| formula | space group | functional | ΔE<sub>f</sub> [eV/atom] |
|---|---|---|---|
| Sr2CaWO6 | P21/c | hybrid DFT (HSE06) | -2.84 |